| Formula | Space group | Functional | Enthalpy of formation [eV atom⁻¹] |
|---|---|---|---|
| PbSi3CGe3 | R3m | HSE | 0.32 |